DFT results

* Ga4Bi3Sb (P-43m): PET-OMAD-S (machine-learned potential) B<sub>0</sub> 42 GPa
* Al3BP3Sb (P3m1), at 2 GPa: PBEsol (remark: without LO-TO splitting) highest-frequency Γ mode without LO–TO splitting 537 1/cm
* Sc<sub>2</sub>InAlN<sub>4</sub> (P3m1): r2SCAN softest optical mode frequency at q = 0 (negative if unstable) 86.46 1/cm
* SrAg<sub>6</sub>F<sub>8</sub> (R-3), [1-100] axis strained uniaxially by +1.5%: PBEsol E(ε) − E(0) 0.151 meV atom⁻¹, axial stress under uniaxial loading (tensile positive) 0.210 GPa